Simulation summary

Within r2SCAN meta-GGA, a neutral Si-on-Co antisite defect in CaF2-type CoSi2 (calculated in a cell of 24 atoms) is found to have a density of states within about 0.4 eV of the Fermi energy of 0.220 states/eV per atom.